crystal, space group, system, method, computed lowest direct bandgap [eV]
Al₈PAs₅Sb₂, #160, (112̄0) plane strained biaxially by +0.5%, r2SCAN+D3(BJ), 1.103
C2H8MgN2O4S2, P21/c, at 8 GPa, rVV10, 3.648